DFT results

| Compound | Symmetry | Method | Calculated energy gap [eV] |
|---|---|---|---|
| monoclinic Au$_{2}$B$_{2}$SeS$_{3}$ | No. 5 | hybrid DFT (HSE06) | 2.3 |
| tetragonal AcBi$_{2}$O$_{4}$Br | No. 123 | hybrid DFT (HSE06) | 2.0 |
| orthorhombic NaCrF$_{6}$ | No. 62 | hybrid DFT (HSE06) | 2.9 |
| Rh3Zn2Ge | P-3m1 | DFT (r2SCAN) | 0.0 |
| monoclinic (H$_{3}$O)Ag(HSO$_{4}$)$_{2}$ | No. 14 | hybrid DFT (HSE06) | 5.6 |
| CsYScI6 | C2 | hybrid DFT (HSE06) | 1.6 |
| triclinic C$_{15}$H$_{13}$NO$_{3}$ | No. 2 | hybrid DFT (HSE06) | 2.5 |
| monoclinic KCaNiCl$_{6}$ | No. 5 | r2SCAN+U+rVV10 | 0.6 |